Simulation summary

Calculations on the gas-phase reaction vtms → Si(CH3)3 + CH2CH (vtms: vinyltrimethylsilane, SiC5H12) with optB88-vdW//PBE0-D3(BJ) (remark: not checked against measurements) yield a ΔrH(298 K) of 394.7 kJ/mol.
With r²SCAN, we obtain for an In atom (bonded to 6 O; to 5 O without the defect; 3.06 Å from the defect) at interstitial H (charge +1; as a hydroxyl; nearest metals Ga at 2.3 Å, Zn at 2.6 Å, Ga at 2.9 Å, In at 3.1 Å and Ga at 3.2 Å) in a-InGaZnO (In:Ga:Zn = 2:2:1) (remark: such values missed their lab check, which had only other elements; a learned potential made the glass; includes a lasting rearrangement of the glass) a ¹¹⁵In quadrupolar coupling constant C_Q of 306 MHz and an EFG asymmetry parameter η of 0.31.
With RPBE, we obtain for Al substituting for Sc at the coincidence interface of Al₃Sc(111) with N-terminated WC-type TaN(0001) (Γ = 1/0.87 nm⁻² (antisite atoms), 1:4 surface-cell registry, azimuthal rotation 0°, TaN strained -1.6% and -1.6%) (remark: the same calculation in r2SCAN missed its lab check; an idealized interface, with no sites tried inside the TaN; the conductor would break within itself first; the fracture surfaces are metastable) a ΔW_sep per antisite (Rice–Wang), antisite on the TaN fracture surface, negative if embrittling of -0.89 eV.
Calculations on randomly placed interstitial C atoms in Mo (Im-3m) (3.0 per 100 lattice sites, atoms at rest, averaged over directions) with r²SCAN + Kubo-Greenwood on PBEsol geometries (remark: not checked against measurements) yield a residual resistivity ρ0 of 18.6 uOhm cm and a concentration-normalised residual resistivity of the defects of 6.2 μΩ cm per % of sites.
Calculations on polar orthorhombic (Pca21) ZrO₂ with Al on 18.8% of the cation sites and compensating vacancies on 4.69% of the O sites (unstressed, disorder represented by a single Zr₂₆Al₆O₆₁ quasirandom cell) with r²SCAN (remark: the polar phase is strongly distorted) yield a one third of the trace of the static dielectric tensor at fixed strain of 26.4, an εaa(0) at fixed strain, a being the long axis of 20.0, a κ along b (static, fixed strain) of 27.0 and a static relative permittivity εr along the polar c-axis at constant strain of 32.3.
With dielectric-dependent range-separated hybrid r²SCAN, we obtain for free-standing 2H-WSe₂ monolayer with Re at the Se site (remark: such values missed their lab check) a (0/+) defect level above the top of the valence band of 0.30 eV, a (0/+) defect level below the bottom of the conduction band of 2.27 eV, a vacuum-referenced (+1/0) charge transition level of -5.46 eV, a (-/0) defect level above the top of the valence band of 2.10 eV, a (-/0) defect level below the bottom of the conduction band of 0.48 eV and a vacuum-referenced (0/-1) charge transition level of -3.67 eV.
With HSE06 on r²SCAN geometries, we obtain for the I1 stacking fault on (0001) in ZnO (P63mc) (under 3% tensile strain along the plane's normal, counting the work against that constant stress) a change in electron potential energy across the fault in the direction of the cation face of -0.068 eV.
Calculations on the etch step PF3(g) → F (on 1 Si) + PF2 (on 1 Si) (PF3 breaking its P-F bond) on Si(100) (clean, p(2×2), buckled dimers) (in-plane cell area of 1.18 nm²) with transition-state theory on HSE06-D3(BJ)//r²SCAN+rVV10 (remark: not checked against measurements; a higher saddle may lie on the way) yield a log10 of the reaction rate per free site in s⁻¹ from the gas phase at 1 Torr and 250 °C of 3.8, a log10 of the reaction rate per free site in s⁻¹ from the gas phase at 1 Torr and 600 °C of 3.1, a log10 k (k in s⁻¹, reaction from the adsorbed state, 25 °C) of 1.7, a log10 k (k in s⁻¹, reaction from the adsorbed state, 250 °C) of 6.6 and a log10 k (k in s⁻¹, reaction from the adsorbed state, 600 °C) of 9.3.
With HSE06, we obtain for a Nᵢ center in bixbyite indium oxide (charge 0, spin 1/2, about C1 symmetry, nucleus: O with 1 N at 1.34 Å and 2 In at 2.07 to 2.34 Å, part of the defect, 1.34 Å from the atom with the most spin) a ¹⁷O principal hyperfine coupling constant (smallest in magnitude) of 26.5 MHz, a ¹⁷O A-tensor eigenvalue of intermediate magnitude of 29.1 MHz, a largest-magnitude principal value of the ¹⁷O hyperfine tensor of -159 MHz and a core contribution to the ¹⁷O Fermi contact term of 51.7 MHz.
With r²SCAN+rVV10, we obtain for the band of the Hf-N stretch of N bonded to two C and Hf (mixed with the torsion of CH3 bonded to N; one mode per cell) at the reacting site after the step N-H* + HfCp(NMe2)3 → N-Hf(C5H5)(NMe2)2* + HNMe2 on β-Si3N4(0001) with 6.0 NH2 and 6.0 NH per nm² (1.5 nm² cell) (remark: the product may have lower forms; less sure, as it couples to atoms that were held) a share of the assigned vibration in the band of 43 %.
Calculations on L12 LuAl₃ (orientation-averaged, single crystal, diffuse surface scattering (p = 0)) with r²SCAN + a Boltzmann size-effect model (remark: not checked against measurements; its bulk resistivity comes from a calculation that missed its lab check) yield a resistivity at 295 K for a film thickness of 5 nm of 18.5 uOhm cm, a resistivity at 295 K for a film thickness of 10 nm of 13.0 uOhm cm, a resistivity at 295 K for a film thickness of 20 nm of 9.94 uOhm cm and a resistivity at 295 K for a film thickness of 50 nm of 7.97 uOhm cm.
With r²SCAN, we obtain for a Zn atom (neighbours O at 1.97, 1.99 and 2.07 Å; H at 1.63 Å; nearest metal Zn at 2.91 Å; 1.63 Å from the defect) at an O vacancy holding two H (charge +2; as one H on metal and a hydroxyl; the missing O was bonded to 2 In and 2 Zn; nearest metals Zn at 1.7 Å, Zn at 1.9 Å, In at 2.9 Å, In at 3.4 Å and Ga at 3.5 Å) in amorphous InGaZnO₄ generated with a cooling rate of 270 K/ps (remark: such values missed their lab check; a learned potential made the glass; includes a lasting rearrangement of the glass) a C_Q(⁶⁷Zn) of -17.9 MHz and an EFG asymmetry parameter η of 0.87.